DFT results

When triclinic Au5SbS4 (P-1) is calculated with PET-MAD, harmonic, on a structure that the potential relaxed and DFT didn't, the lowest optical phonon at Γ (negative if imaginary) by a learned potential is 14 cm⁻¹, the highest phonon at Γ without the LO shift by a learned potential is 390 cm⁻¹, the lowest phonon among the waves that double the cell (negative if imaginary) by a learned potential is 8 cm⁻¹, the most imaginary phonon (negative, or 0 if there is none) by a learned potential is 0 cm⁻¹, the top of the phonon spectrum by a learned potential is 391 cm⁻¹ and the mean phonon frequency by a learned potential is 160 cm⁻¹.